Computed values

Within r²SCAN + T-matrix and Boltzmann transport, a cobalt-on-gallium substitution in GaInZnO<sub>4</sub> [R3m] (ordered supercell, q = 0, 2 unpaired spins, defect density 1e20 cm⁻³) (remark: this method missed its lab check; leaves out scattering by the defect's spin or reorientation; the real, disordered material conducts heat much less well) is found to have a κ<sub>ph</sub>(300 K) along c of 17.1 W/m-K.
Within r²SCAN+rVV10//rev-vdW-DF2, the reaction Ru(Me-amd)(CO)* → Ru(CO)* + Me-amd* on Al/Ru-terminated RuAl(110) (Me-amd: N,N'-dimethylacetamidinate) (remark: the same calculation in rev-vdW-DF2 missed its lab check; the slab's lower magnetic state isn't used) is found to have a reaction barrier measured from the adsorbed reactant of 0.71 eV.
Within HSE06 at r²SCAN's lattice, a beryllium-on-gallium substitution in beta-Ga<sub>2</sub>O<sub>3</sub> (defect charge 0, Ga site with coordination number 4, local symmetry Cs) is found to have a mean separation of the defect's beryllium atom from 3 neighbouring oxygen atoms of 1.620 Å.
IrF<sub>6</sub> on the (111) surface of iridium precovered with 5.8 CO species per nm² (1.03 nm² surface supercell) was studied in rev-vdW-DF2, where its net charge of the adsorbed species by Bader analysis equals -1.44 e, its ΔΦ (after minus before adsorption) equals 0.95 eV and its maximum harmonic vibrational wavenumber of the adsorbate equals 617 1/cm.
Within r²SCAN, an In atom (bonded to 6 O; 3.61 Å from the defect) at an O vacancy with two H 4.1 and 4.2 Å away (charge 0; as two H on metals; the missing O was bonded to 4 In; the metals nearest to the vacant site are In at 2.3 Å, In at 2.6 Å, In at 2.6 Å, In at 2.8 Å and Zn at 3.0 Å) in amorphous In-Zn-O with In:Zn = 1:2 (remark: not checked against measurements; a learned potential made the glass; with the core hole its sign may differ) is found to have an In 1s binding energy shift without final-state effects, relative to the In average in the defect-free film of -0.39 eV and a defect-induced initial-state shift in the In 1s binding energy of the same atom of -0.27 eV.
AlH(CH3)2 adsorbed on Al-terminated Al3Ti(110) precovered with 6.4 I per nm² (1.4 nm² cell) was studied in rev-vdW-DF2 (remark: the surface itself rearranges; the layer rearranges into a lower form than its reference; an adsorbed state may be short-lived; the layer has a lower arrangement that the search missed), where its net charge of the adsorbed species by Bader analysis equals -0.07 e, its ΔΦ (after minus before adsorption) equals -0.06 eV and its maximum harmonic vibrational wavenumber of the adsorbate equals 3039 1/cm.
An arsenic self-interstitial in zinc-blende GaAs (spin magnetic moments of 0 and 1 μB in charge states +1 and 0, respectively, metastable in charge state 0) was studied in HSE06 (remark: such values missed their lab check), where its ΔE<sub>rel</sub> at q = +1, initial geometry q = 0 equals 0.75 eV.
the reaction CH3C(O)CHC(CH2)O* → CH3C(O)CHCCH2* + O* on Si-terminated IrSi(011) (axes b < a < c) precovered with 15.3 Si per nm² (1.57 nm² cell) was studied in harmonic transition-state theory on rev-vdW-DF2 (remark: this method missed its lab check on clean surfaces' barriers; the surface itself rearranges; an adsorbed state may be short-lived; the barrier may be too high, as the path starts above the reactants' lowest state; the layer is metastable), where its base-10 logarithm of the forward reaction rate constant in s⁻¹ at 200 °C equals 1.9, its base-10 logarithm of the forward reaction rate constant in s⁻¹ at 300 °C equals 4.0 and its base-10 logarithm of the forward reaction rate constant in s⁻¹ at 400 °C equals 5.4.